| Crystal | Space group | System | Theory | Remark | Result | observed |
|---|---|---|---|---|---|---|
| In₅Al₂Sb₇ | P1, triclinic | neutral In vacancy (site 3 of 3), 42-atom simulation cell, with respect to the elemental phases | SCAN+rVV10 | doubtful: it includes the strain energy of another functional's geometry | defect formation energy 2.79 eV | - |
| LaYGeSe | R3m, rhombohedral | (112̄0) surface, film thickness 8.4 Å | r2SCAN+SOC | doubtful: it includes the strain energy of another functional's geometry | surface energy 1.16 J/m² | - |
| scheelite lanthanum niobate | - | As atom occupying a Nb lattice site, 1-in-10 replacement | SevenNet-0 (machine-learned potential) | - | substitution energy 4.38 eV | - |
| TaPt₂Ni | Pmmn, orthorhombic | Nb atom occupying a Ta lattice site, 1-in-8 replacement | HISS | - | density of states within about 0.4 eV of the Fermi level 0.329 states/eV per atom | - |
| PbS | P63/mmc | (11-20) surface, 8.1 Å film | DFT-PBEsol | - | electron affinity 3.62 eV | PbS (Fm-3m): electron affinity = 4.6 eV (300 K) |
| Sc₃Pt₂Ga₃ | P6̄2m, hexagonal | (101̄0) surface, film thickness 6.1 Å | r2SCAN+SOC | - | surface energy 1.70 J/m² | - |
| SrLaAgIn | - | film with its surfaces parallel to the (110) planes, thickness ~8 Å, Zn replacing the outermost In atoms | DFT-HSE06 | - | work function 2.79 eV | - |
| Rb2AgNbSe4 | Fddd | (100) surface, 4.5 Å film | DFT-PBEsol | - | surface energy 0.92 J/m² | - |
| TaCoNiAl | F-43m | (110) surface, 4.2 Å film | DFT (LDA) | - | work function 4.78 eV | - |
| Ir₂Co | I4/mmm, tetragonal | (001) surface, film thickness 10.9 Å | DFT-HSE06 | - | work function 5.21 eV | - |
| calcium monophosphide (CaP) | P6̄2m, hexagonal | - | M08-HX | - | calculated widest gap near the Fermi level 2.993 eV; calculated gap between filled and empty levels 2.993 eV | - |
| BeAg₂SnS₄ | I4̄, tetragonal | (100) surface, film thickness 8.4 Å | HISS | - | electron affinity 3.34 eV | - |
| Ca₂CoNiN₂ | Pmmm, orthorhombic | Ir atom occupying a Co lattice site, 1-in-4 replacement | DFT-r2SCAN | doubtful: the cells may be in different spin or electronic states, so their differences needn't come from the stated change | density of states within about 0.4 eV of the Fermi level 0.415 states/eV per atom | - |
| PdPt₂NiGe₂ | P3m1, trigonal | - | DFT-HSE06 | - | density of states within about 0.4 eV of the Fermi level 0.269 states/eV per atom | - |
| TiTa3RuCo7 | R3m | Pd substituting for Ru, 1 in 4 | DFT-PBEsol | - | substitution energy 0.29 eV | - |
| ordered In₀.₆₂₅Al₀.₃₇₅As | P222, orthorhombic | - | evGW0@r2SCAN | - | calculated widest gap near the Fermi level 1.085 eV; calculated gap between filled and empty levels 1.085 eV | - |